According to r2SCAN, Li at the Zn position in CaAu2AgZn2 (space group #164) (site fraction 1/12) has a N(E) within ~0.4 eV of E_F of 0.353 states/eV per atom. According to HSE06, hcp Ba (10-10) (space group #194) (11.3 Å thick layer) (remark: doubtful: it includes the strain energy of another functional's geometry) has a surface formation energy of 0.34 J/m^2. According to PBEsol, a neutral vacancy on the Al sublattice (site 1 of 5) in AlN (space group #160) (70-atom supercell, N-rich conditions) has a defect formation enthalpy ΔH_f of 6.72 eV. According to TASK, the (110) surface of NaAgC2 (space group P4/mmm) (15.8 Å film) has an EA of 2.78 eV.